Calculated properties

Task: estimate the DFT (PBEsol) result for the (001) surface of Ti3Pd4 (I4/mmm) (10.2 Å film).
Answer: density of states N(E) averaged over approximately EF ± 0.2 eV 1.203 states/eV per atom

Q: What does r2SCAN meta-GGA give for the (100) surface of IrPt4Pd3 (I4/mmm) (3.9 Å film) (remark: doubtful)?
A: The density of states N(E) averaged over approximately EF ± 0.2 eV is 1.520 states/eV per atom.

Q: What does DFT (PBEsol) give for Zr3Cr2N5(100) surface (C2/m, #12) (slab thickness = 4.4 Å)?
A: The density of states N(E) averaged over approximately EF ± 0.2 eV is 0.444 states/eV per atom, the spin polarization around the Fermi energy is -39.47 % and the highest spin magnetic moment among all atomic sites is 1.127 μB.

Task: estimate the DFT-LDA result for YAuIn (P-62m, #189) (remark: doubtful).
Answer: density of states N(E) averaged over approximately EF ± 0.2 eV 0.373 states/eV per atom

Q: What does HSE12s give for Ba8Ca(100) surface (I4/mmm, #139) (slab thickness = 6.4 Å)?
A: The density of states N(E) averaged over approximately EF ± 0.2 eV is 1.929 states/eV per atom.

Task: estimate the DFT (PBEsol) result for SrRh2SiAs(100) surface (I4mm, #107) (slab thickness = 4.1 Å) (remark: doubtful).
Answer: density of states N(E) averaged over approximately EF ± 0.2 eV 0.563 states/eV per atom

Q: What does r2SCAN meta-GGA give for Zr5C4N(001) surface (Immm, #71) (slab thickness = 16.4 Å)?
A: The density of states N(E) averaged over approximately EF ± 0.2 eV is 0.260 states/eV per atom.

Task: estimate the r²SCAN+rVV10 result for Pt3In(0001) surface (P6_3/mmc, #194) (slab thickness = 9.2 Å).
Answer: density of states N(E) averaged over approximately EF ± 0.2 eV 1.016 states/eV per atom

Task: estimate the HSE06 hybrid DFT result for the (001) surface of Ba2AuSe (Cmcm) (11.8 Å film).
Answer: density of states N(E) averaged over approximately EF ± 0.2 eV 0.530 states/eV per atom

Task: estimate the DFT (PBEsol) result for Hf3TaRh2(110) surface (P4/mmm, #123) (slab thickness = 4.6 Å).
Answer: density of states N(E) averaged over approximately EF ± 0.2 eV 0.868 states/eV per atom

Task: estimate the DFT (PBEsol) result for TiCoAl2(11-20) surface (R3m, #160) (slab thickness = 8.5 Å).
Answer: density of states N(E) averaged over approximately EF ± 0.2 eV 0.809 states/eV per atom

Task: estimate the DFT-LDA result for the (10-10) surface of MnNi3Ga2 (P-3m1) (3.5 Å film).
Answer: density of states N(E) averaged over approximately EF ± 0.2 eV 0.655 states/eV per atom, spin polarization around the Fermi energy -39.36 % and highest spin magnetic moment among all atomic sites 3.796 μB